DFT results

| formula | symmetry | method | remark | formation energy [eV per atom] |
|---|---|---|---|---|
| tetragonal Ge1 Li2 Ra1 Te4 | I4̄2m, No. 121 | r²SCAN | - | -1.02 |
| tetragonal Ga1 Pt2 Sb1 Ti2 | I4̄2d, No. 122 | WC | doubtful: it includes the strain energy of another functional's geometry | -0.79 |